Computed values

compound; space group; case; method; remark; result; measured
K₂YO₆I; Fm3̄m; -; r2SCAN+D3(BJ)-ATM; -; "minimum optical phonon frequency ω_min at the Γ point (imaginary modes negative) 104.8 cm^-1; ε∞ (isotropic average) 3.414; mean long-wavelength refractive index 1.848; birefringence (ne − no) 0.000"; -
Mg2CdZn3Te6; P3m1; +2.4% biaxial strain in the (0001) plane; ωB97X; -; computed energy gap 5.90 eV; -
InSbO₃; R3m; 3 GPa; hybrid DFT (HSE06); -; computed minimum direct band gap 4.896 eV; -
Ga₃AlAs₃N; R3m; -; DFT (r2SCAN); -; "D_calc 4.992 g/cm^3; mean distance to the closest neighbouring atom 2.247 angstrom; a 3.833 angstrom; unit-cell parameter c 37.24 angstrom; mean distance d_avg of the 4 nearest atoms from the N site 2.171 angstrom"; -
CdAlSbSe; R3m; -; MACE-MPA-0+D3(BJ) (machine-learned potential); -; bulk modulus B0 50 GPa; -
RbBr₂; I4/mmm; -; B1WC; -; computed minimum direct band gap 3.263 eV; -
Cu2SiSe2Te; Imm2; -; hybrid DFT (HSE06); -; "computed minimum direct band gap 1.152 eV; hole effective mass (harmonic mean over directions) 0.270 mₑ"; -
InGa₅Te₃Se₃; Cm; uniaxial strain ε = -1% along [010]; r2SCAN+D3(BJ); -; minimum optical phonon frequency ω_min at the Γ point (imaginary modes negative) 42.62 cm^-1; -
TiRhAg2; I4/mmm; at 4.5 GPa; PET-OMat-S (machine-learned potential); -; atomic volume 15.5 Å3/atom; -
wurtzite MgSe; P63mc; -; DFT (r2SCAN); -; "minimum optical phonon frequency ω_min at the Γ point (imaginary modes negative) 60.29 cm^-1; ε∞ (isotropic average) 4.235; mean long-wavelength refractive index 2.058; birefringence (ne − no) 0.023"; "MgSe (phase not stated): refractive index = 2.44 (at 589 nm); MgSe (rock-salt, Fm-3m): electronic permittivity = 5.95"
Zr3IrRhNiAl3; P-6; -; PET-OMat-S (machine-learned potential); without LO-TO splitting; top zone-centre optical mode 305 cm^-1; -
CaFeOS; Cmc21; -; r2SCAN+rVV10; -; E_f -1.95 eV atom⁻¹; -